PET-OMat-S (machine-learned potential) run on Y4Pd2Ag (10-11) in R-3m, #166, 4.2 Å film finished: surface formation energy = 0.9 J/m2
optB88-vdW run on BaCaZnP2 (100) in Cmc21, #36, 8.3 Å film (remark: doubtful: it includes the strain energy of another functional's geometry) finished: surface formation energy = 1.0 J/m2
MS-PBEl run on Pt2SnBi (100) in Pmmn, #59, 8.4 Å film (remark: doubtful: it includes the strain energy of another functional's geometry) finished: surface formation energy = 0.9 J/m2
r2SCAN meta-GGA run on Hf4ZrC5 in I4/mmm, (110) surface, 9.2 Å film finished: surface formation energy = 1.9 J/m2
HSE06 hybrid DFT run on Hf2ZrC2N (11-20) in P3m1, #156, 8.1 Å film (remark: doubtful: it includes the strain energy of another functional's geometry) finished: surface formation energy = 3.6 J/m2
HSEsol run on GdLa2O3 (10-10) in P-3m1, #164, 12.2 Å film (remark: doubtful: it includes the strain energy of another functional's geometry) finished: surface formation energy = 1.2 J/m2
DFT (PBEsol) run on Ba4PI5 (010) in C2/m, #12, 9.7 Å film finished: surface formation energy = 0.3 J/m2
r2SCAN+SOC run on Sc3Rh2PdGa3 in P-62m, (10-10) surface, 12.4 Å film (remark: doubtful: it includes the strain energy of another functional's geometry) finished: surface formation energy = 1.8 J/m2
vdW-DF2 run on Nb3Al8 (100) in C2/m, #12, 4.6 Å film (remark: doubtful: it includes the strain energy of another functional's geometry) finished: surface formation energy = 1.6 J/m2
HSE06 hybrid DFT run on RaWF6 (11-20) in R-3m, #166, 7.6 Å film (remark: doubtful: it includes the strain energy of another functional's geometry) finished: surface formation energy = 0.2 J/m2
PET-OMat-S (machine-learned potential) run on Mn3Ge (311) in Pm-3m, #221, 5.4 Å film finished: surface formation energy = 2.1 J/m2
HSE06 hybrid DFT run on BaPd2Sn2 (100) in P4/nmm, #129, 9.5 Å film (remark: doubtful: it includes the strain energy of another functional's geometry) finished: surface formation energy = 0.8 J/m2
r2SCAN meta-GGA run on SrZnSn2 in P21/m, (010) surface, 11.3 Å film (remark: doubtful: the reference from which the result counts may be unsound) finished: surface formation energy = 0.6 J/m2
PET-MAD-S 1.6 (machine-learned potential) run on CdHg2S3 (100) in Cmc21, #36, 6.2 Å film finished: surface formation energy = 0.2 J/m2
PBEsol+D3(BJ) run on B2NP in Pmc21, (110) surface, 12.5 Å film (remark: doubtful: it includes the strain energy of another functional's geometry) finished: surface formation energy = 1.0 J/m2
DFT (PBEsol) run on K2SnBr4 (100) in C2/m, #12, 6.2 Å film finished: surface formation energy = 0.2 J/m2
r2SCAN meta-GGA run on beta-B2O3 in Cmc21, (010) surface, 6.9 Å film (remark: doubtful: it includes the strain energy of another functional's geometry) finished: surface formation energy = 0.7 J/m2; vs measured: B2O3 (phase not stated): mean surface energy = 0.096 J/m² (solid)
HSE12 run on CaZnGe (11-20) in P63/mmc, #194, 4.2 Å film (remark: doubtful: it includes the strain energy of another functional's geometry) finished: surface formation energy = 1.0 J/m2
MACE-MPA-0 (machine-learned potential) run on Mn2Fe3Pd in C2/m, (010) surface, 3.5 Å film finished: surface formation energy = 1.9 J/m2
HSE06 hybrid DFT run on ZrMnPt2 (100) in I-4m2, #119, 5.9 Å film (remark: doubtful: it includes the strain energy of another functional's geometry) finished: surface formation energy = 2.2 J/m2
r2SCAN meta-GGA run on Ga2Al2AsSb3 in Cm, (010) surface, 4.3 Å film finished: surface formation energy = 0.5 J/m2
HSE06 hybrid DFT run on V8Ir in I4/mmm, (110) surface, 12.6 Å film (remark: doubtful: it includes the strain energy of another functional's geometry) finished: surface formation energy = 3.1 J/m2
rev-vdW-DF2 run on NbAu4 (001) in I4/mmm, #139, 10.2 Å film (remark: doubtful: it includes the strain energy of another functional's geometry) finished: surface formation energy = 1.1 J/m2
vdW-DF3-opt1 run on Ta2Mo (11-20) in P-3m1, #164, 9.1 Å film (remark: doubtful: it includes the strain energy of another functional's geometry) finished: surface formation energy = 2.8 J/m2